Calculated properties

formula	symmetry	case	functional	result
monoclinic InScO$_3$	Cc, No. 9	-	MACE-MPA-0 (machine-learned potential)	lowest optical phonon at the zone centre (negative if imaginary) 89.25 cm⁻¹
PtPdSi	P3m1	+1.5% shear strain between [1-100] and [0001]	PBE	mean distance to the nearest neighbour 2.441 Å; shortest distance from Pt to its first shell of neighbours 2.416 Å; longest distance from Pt to its first shell of neighbours 2.496 Å